Calculated properties

crystal  system  theory  remark  energy change on segregation from an interstitial site in bulk MoSi2 (negative if energetically favourable) [eV]
interstitial N at the coincidence interface of tetragonal MoSi2(110) with TiN(001)  most stable interstitial site, one solute atom per 1.06 nm², matched at 6:12 surface cells, rotated by 1.7°, TiN strained by 2.7% and -3.8%  r²SCAN  not checked against measurements; an idealized interface, with no sites tried inside the TiN  -3.94